Calculated properties

Q: What does r²SCAN+rVV10 give for a surface Cl atom (bonded to Al; accepting an H bond from O; 0.2 Å below the adsorbate-free surface's top heavy atom) beside the adsorbed product of the step O-H* + SiH(NMe2)3 → O-SiH(NMe2)2* + HNMe2 on chlorinated α-Al2O3(0001), with 5.1 terminal Cl and 5.1 bridging OH per nm² (0.73 nm⁻² coverage) (remark: the product may have lower forms)?
A: The Cl–Al bond length is 2.33 Å and the r(H···A) as hydrogen-bond acceptor from O–H is 1.76 Å.